{"compound": "Ge(CH5PO3N2)3(HPO3)(NH2)2", "space_group": "No. 1", "method": "HSE06+D3", "calculated band gap [eV]": 5.1}
{"compound": "Cu1 I3", "space_group": "No. 13", "method": "r2SCAN+rVV10", "density [g/cm³]": 5.41, "cohesive energy [eV/atom]": 2.22}
{"compound": "Au3 N20 O56 Y1", "space_group": "No. 2", "method": "HSE06+D3", "energy of formation [eV per atom]": -0.3}
{"compound": "Ba1 O12 Sr3 Ti4", "space_group": "No. 123", "method": "r2SCAN+U", "bulk modulus [GPa]": 184}
{"compound": "Mg1 Sc4", "space_group": "No. 12", "method": "r2SCAN+rVV10", "mean surface energy of the equilibrium shape [J/m²]": 1.30, "share of the equilibrium shape on its main form of face [%]": 19, "flatness of the equilibrium shape": 1.051, "elongation of the equilibrium shape": 1.01, "sphericity of the equilibrium shape": 0.95, "formation energy of a 5 nm particle [eV per atom]": 0.264}
{"compound": "Ge1 S5 Sc6", "space_group": "No. 12", "method": "r2SCAN", "density [g/cm³]": 3.81, "energy above competing phases [meV/atom]": 7, "cohesive energy [eV/atom]": 5.49, "states at Fermi level [per eV per atom]": 0.43}
{"compound": "Sc4 Se3 Te2", "space_group": "No. 12", "system": "(001) facet", "method": "r2SCAN", "work function [eV]": 4.4}
{"compound": "AlRuO4", "space_group": "P21/c", "method": "HSE06", "energy of formation [eV per atom]": -1.8}
{"compound": "tetragonal V5Si3", "system": "(411) facet", "method": "r2SCAN", "surface energy [J/m²]": 2.6}
{"compound": "O7 Sc2 Ti2", "space_group": "No. 12", "system": "Rh substitutional on Ti (RhTi)", "method": "the study of a defect (r2SCAN, against HSE06's band edges)", "defect's formation energy in mid-gap, under the growth that favours it [eV]": 2.05, "defect's formation energy in mid-gap on its cheapest site, under the growth that favours it [eV]": 2.05}
{"compound": "Se3 Sr1 Y2", "space_group": "No. 164", "system": "(10-12) facet", "method": "r2SCAN", "remark": "on (10−12), next to Y", "barrier to splitting adsorbed NH3 in r2SCAN [eV]": 1.37, "barrier to splitting gaseous NH3 in r2SCAN [eV]": 0.47, "energy of NH3's fragments side by side in r2SCAN [eV]": -1.09, "transition-state energy for splitting NH3 in r2SCAN [eV]": 0.467}
{"compound": "YAG (Y3Al5O12)", "space_group": "No. 230", "system": "Ga in an interstitial position (Ga_i)", "method": "the study of a defect in DD-RSH-CAM (with r2SCAN's lattice and size correction)", "defect's deepest level by DD-RSH-CAM, from the nearer band edge [eV]": 2.55}
{"compound": "Be1 Ca2 O7 Si2", "space_group": "No. 113", "method": "r2SCAN", "elongation of the equilibrium shape": 1, "flatness of the equilibrium shape": 1.2, "share of the equilibrium shape on its main form of face [%]": 40, "mean surface energy of the equilibrium shape [J/m²]": 1.193, "formation energy of a 5 nm particle [eV per atom]": -3.129, "sphericity of the equilibrium shape": 0.94}
{"compound": "O6 Si2 W1", "space_group": "No. 15", "method": "r2SCAN+U", "density [g/cm³]": 5.02, "energy above competing phases [meV/atom]": 84}
{"compound": "Au1 Nb6 Rh1", "space_group": "No. 200", "system": "(210) facet", "method": "r2SCAN", "surface energy [J/m²]": 2.5}
{"compound": "MgCd4S5", "space_group": "P3m1", "method": "r2SCAN", "net moment [μB per atom]": 0.0}
{"compound": "Ag3BiSe4", "space_group": "I-42m", "system": "(110) surface", "method": "r2SCAN+rVV10", "surface energy [J/m²]": 0.4}
{"compound": "F6 Rb3 Sm1", "space_group": "No. 14", "method": "r2SCAN+rVV10", "density [g/cm³]": 4.12, "energy above competing phases [meV/atom]": 45}
{"compound": "O3 Sr1", "space_group": "No. 41", "method": "r2SCAN+rVV10", "density [g/cm³]": 4.03, "energy above competing phases [meV/atom]": 70, "cohesive energy [eV/atom]": 4.19}
{"compound": "Cu1 Ga15 O48 Si16", "space_group": "No. 8", "method": "r2SCAN", "largest atomic moment [μB]": 0.74, "magnetisation [T]": 0.03}
{"compound": "Cd3 K1 Rh1", "space_group": "No. 74", "method": "r2SCAN", "net moment [μB per atom]": 0.0}
{"compound": "P4S4", "space_group": "P21/c", "method": "the study of doping limits (r2SCAN+rVV10, against HSE06's band edges)", "n-type doping limit below the conduction-band bottom [eV]": 0.70}
{"compound": "As2 Cd1", "space_group": "No. 96", "lab value": "As2 Cd1 (I4122): band gap 1.0 eV (298 K)", "method": "r2SCAN", "calculated band gap [eV]": 1.1}
{"compound": "Li1 Ru2 Sc3", "space_group": "No. 123", "method": "r2SCAN", "volume [Å³ per atom]": 19}